First-principles data

HSE predicts that Co4PdPt3 (space group I4/mmm) (remark: doubtful: it relaxed to a cell whose proportions differ from the given one's by over 8%) has a calculated E_g of 0.00 eV.